- NbVN2 in Pmm2, -1.5% uniaxial strain along [100], other dimensions held: MACE-MPA-0 (machine-learned potential) strain energy 3.733 meV per atom, tension-positive uniaxial stress -8.285 GPa
- InAlN2 in P3m1, No. 156, biaxial ε∥ = +0.75%, (0001) plane: SevenNet-0 (machine-learned potential) strain energy 1.507 meV per atom, half-trace of the in-plane stress tensor (compression negative) 2.387 GPa
- Si11GeN16 in P1, No. 1, uniaxially strained by -2% along [001]: r2SCAN meta-GGA strain energy 4.945 meV per atom, tension-positive uniaxial stress -7.183 GPa
- Mg14SnSb in Amm2, -2.4% biaxial strain in the (001) plane, other dimensions held: DFT (PBEsol) (remark: doubtful) strain energy 9.037 meV per atom
- MoSSe in P-3m1, No. 164, uniaxially strained by +4.5% along [0001], zero transverse strain: DFT-LDA strain energy 3.713 meV per atom, tension-positive uniaxial stress 1.492 GPa
- GaInAsSb in P3m1, +0.75% biaxial strain in the (0001) plane: r2SCAN meta-GGA strain energy 1.164 meV per atom, half-trace of the in-plane stress tensor (compression negative) 0.858 GPa
- CaMgGe in F-43m, No. 216, biaxial ε∥ = -1%, (111) plane: DFT (PBEsol) strain energy 1.503 meV per atom, half-trace of the in-plane stress tensor (compression negative) -0.894 GPa
- CuGaSe2 in P4/mmm, No. 123, uniaxially strained by +3% along [001]: PET-MAD-S 1.6 (machine-learned potential) strain energy 4.187 meV per atom, tension-positive uniaxial stress 2.330 GPa
- PbRuO4 in P-421m, No. 113, under biaxial strain of -3% in the (100) plane, other dimensions fixed: DFT (PBEsol) strain energy 23.32 meV per atom, half-trace of the in-plane stress tensor (compression negative) -10.18 GPa
- Li2TaNbO6 in R-3, No. 148, uniaxially strained by +2% along [11-20]: MACE-MPA-0 (machine-learned potential) strain energy 2.973 meV per atom, tension-positive uniaxial stress 4.322 GPa
- 4H-ZnS in P63mc, No. 186, biaxial ε∥ = -0.8%, (10-10) plane: PET-OMat-S+D3(BJ) (machine-learned potential) strain energy 1.086 meV per atom, half-trace of the in-plane stress tensor (compression negative) -1.106 GPa
- TaRu3 in Pm-3m, No. 221, uniaxially strained by +1.5% along [110]: r2SCAN meta-GGA (remark: doubtful: the k-mesh, or the interpolation on it, may be too coarse) strain energy 3.330 meV per atom, tension-positive uniaxial stress 5.138 GPa
- TiF2Cl2 in Cmmm, -0.5% biaxial strain in the (010) plane: rev-vdW-DF2 strain energy 0.836 meV per atom, half-trace of the in-plane stress tensor (compression negative) -0.839 GPa
- Mg2In2O5 in P63/mmc, No. 194, biaxial ε∥ = +2%, (11-20) plane: PET-MAD-S 1.6 (machine-learned potential) strain energy 5.680 meV per atom, half-trace of the in-plane stress tensor (compression negative) 3.557 GPa
- MgHg4Te5 in I-4m2, +1.5% shear strain between [110] and [001]: PET-MAD-S 1.6 (machine-learned potential) strain energy 0.369 meV per atom, τ 0.240 GPa
- MnFe2CoNi8 in Pmm2, -0.8% biaxial strain in the (010) plane: MEAM (force field) strain energy 1.194 meV per atom, half-trace of the in-plane stress tensor (compression negative) -2.149 GPa
- CdSnO3 in R32, No. 155, biaxial ε∥ = +3%, (0001) plane: MACE-MPA-0 (machine-learned potential) strain energy 20.01 meV per atom, half-trace of the in-plane stress tensor (compression negative) 7.879 GPa
- MnCoNi6 in P4/mmm, No. 123, uniaxially strained by -1.5% along [001], zero transverse strain: SevenNet-l3i5 (machine-learned potential) strain energy 1.911 meV per atom, tension-positive uniaxial stress -3.674 GPa
- Heusler TiFe2Sn in Fm-3m, No. 225, biaxial ε∥ = -1%, (001) plane: DFT (PBEsol) strain energy 3.777 meV per atom, half-trace of the in-plane stress tensor (compression negative) -4.046 GPa
- Si7C in P-43m, No. 215, uniaxially strained by +3% along [001]: Tersoff (force field) strain energy 5.799 meV per atom, tension-positive uniaxial stress 3.716 GPa
- Ga2BAl3N6 in P31m, No. 157, biaxial ε∥ = -1%, (0001) plane: PET-OMAD-S (machine-learned potential) strain energy 3.102 meV per atom, half-trace of the in-plane stress tensor (compression negative) -5.156 GPa
- FeCo3Ni in Cm, No. 8, biaxial ε∥ = -2.25%, (001) plane: DFT (PBEsol) (remark: doubtful) strain energy 12.73 meV per atom
- GeSi4C4Sn in P3m1, No. 156, under biaxial strain of +2% in the (10-10) plane, other dimensions fixed: r2SCAN meta-GGA (remark: doubtful) strain energy 12.90 meV per atom
- Ti3MoCo2 in Fmm2, No. 42, uniaxially strained by +1% along [100]: SevenNet-0 (machine-learned potential) strain energy 0.407 meV per atom, tension-positive uniaxial stress 0.918 GPa